Calculated properties

We ran DFT-r2SCAN on the point defect Ta_Ti (next to 4 Ge, 2 Si and 6 Ti) in TiVSiGe (space group Pmm2) (1 in 8) and found that its lattice constant a is 2.914 Å, its lattice constant b is 8.125 Å, its cell length c is 4.924 Å, its ⟨dNN⟩ (dopant site, 12-fold coordination) is 2.798 Å and its relative change in mean atomic volume is 0.505 %.

When the point defect Al_Ir in iridium oxide (IrO₂) (space group P4₂/mnm) (1 in 8) is calculated with DFT-PBE, the lattice constant a is 4.527 Å, the cell length c is 3.148 Å, the ⟨dNN⟩ (dopant site, 6-fold coordination) is 1.933 Å and the relative change in mean atomic volume is -1.913 %.

We ran DFT-r2SCAN on Nb₂CN (space group Pm) and found that its lattice constant a is 6.293 Å, its lattice constant b is 3.147 Å, its cell length c is 8.934 Å and its interaxial angle β in the conventional cell is 90.21 degrees.

We ran PBE+D3(BJ) on the point defect Ta_W in ordered W₀.₅Mo₀.₅SSe (space group P6̄m2) (1 in 4) and found that its lattice constant a is 3.232 Å, its cell length c is 12.36 Å, its ⟨dNN⟩ (dopant site, 6-fold coordination) is 2.553 Å and its relative change in mean atomic volume is 0.702 %.

When F substituting for O (next to 1 W) in WMoO6 (space group P4mm) (1 in 24) is calculated with DFT-PBE, the lattice constant a is 5.315 Å and the relative change in mean atomic volume is 0.085 %.

We ran DFT-PBE on SnGe4Si (space group P3m1) and found that its lattice constant a is 4.146 Å and its cell length c is 10.16 Å.

We ran DFT-PBEsol on the point defect Sn_In (next to 4 Sb) in In₄BAs₂Sb₃ (space group Cm) (1 in 12) and found that its lattice constant a is 7.484 Å, its lattice constant b is 4.318 Å, its cell length c is 17.98 Å, its ⟨dNN⟩ (dopant site, 4-fold coordination) is 2.797 Å and its relative change in mean atomic volume is 0.635 %.

We ran DFT-PBE on the point defect Sb_Te (next to 1 Cd and 3 Mg) in ordered Cd₀.₅Mg₀.₅Te (space group P3m1) (1 in 18) and found that its lattice constant a is 4.636 Å, its cell length c is 7.620 Å, its ⟨dNN⟩ (dopant site, 4-fold coordination) is 2.800 Å and its relative change in mean atomic volume is 0.028 %.

When the point defect Zr_Ti (site 1 of 2) in ordered Mg₀.₅Cd₀.₅TiO₃ (space group R3) (1 in 8) is calculated with DFT-PBEsol, the lattice constant a is 5.196 Å, the cell length c is 14.27 Å, the ⟨dNN⟩ (dopant site, 6-fold coordination) is 2.090 Å and the relative change in mean atomic volume is 1.777 %.

We ran DFT-PBE on the point defect Al_Si (next to 4 Ge) in ordered Si₀.₅Ge₀.₅ (space group Amm2) (under -1.2% of biaxial strain in the (100) plane ({110} on the underlying cubic axes), 12.5% Al) and found that its lattice constant a is 4.029 Å, its lattice constant b is 7.839 Å, its cell length c is 11.08 Å, its ⟨dNN⟩ (dopant site, 4-fold coordination) is 2.439 Å and its relative change in mean atomic volume is 0.813 %.

When the point defect Al_Si (site 3 of 3) in ordered Ge₀.₆₂₅Si₀.₃₇₅ (space group Cm) (1 in 12) is calculated with DFT-PBEsol, the lattice constant a is 13.14 Å, the lattice constant b is 3.956 Å, the cell length c is 6.859 Å, the ⟨dNN⟩ (dopant site, 4-fold coordination) is 2.460 Å and the relative change in mean atomic volume is 0.672 %.

When the point defect Ga_Ge in germanium nitride (Ge₃N₄) (space group I4̄3d) (1 in 12) is calculated with DFT-PBEsol, the lattice constant a is 6.827 Å, the ⟨dNN⟩ (dopant site, 4-fold coordination) is 1.907 Å and the relative change in mean atomic volume is 0.837 %.

We ran DFT-PBE on the point defect Ge_Ga in InGaO₃ (space group P6₃/mmc) (16.7% Ge) and found that its lattice constant a is 3.388 Å, its cell length c is 12.21 Å, its ⟨dNN⟩ (dopant site, 5-fold coordination) is 1.900 Å and its relative change in mean atomic volume is 1.090 %.

We ran DFT-PBE on Bi substituting for Cd in PbCdTe2 (space group R-3m) (25% Bi) and found that its lattice constant a is 4.514 Å, its cell length c is 22.23 Å, its ⟨dNN⟩ (dopant site, 6-fold coordination) is 3.170 Å and its relative change in mean atomic volume is 2.382 %.

We ran DFT-PBEsol on Ti₂CoNi₃Si₆ (space group Amm2) and found that its lattice constant a is 3.833 Å, its lattice constant b is 11.05 Å and its cell length c is 7.699 Å.

When the point defect Cl_S in ThSiS (space group I4/mmm) (1 in 10) is calculated with DFT-r2SCAN, the lattice constant a is 3.920 Å, the cell length c is 17.18 Å, the ⟨dNN⟩ (dopant site, 5-fold coordination) is 2.998 Å and the relative change in mean atomic volume is 0.181 %.